We ran LDA on r2SCAN+rVV10 geometries on an unsupported 6-cation-layer (010) slab cleaved from ferroelectric o-ZrO2 (Pca21) (polar axis c, 2×1 cell, bare, doped with 2 N for O and 1 O vacancy per 54 Å² cell, dopants in the outermost cation layer) (remark: the same calculation in r2SCAN+rVV10 missed its lab check; includes a rearrangement of a face with the dopants in the middle) and found that its dopant segregation energy with respect to the film centre (negative if favourable) is -0.125 eV per N.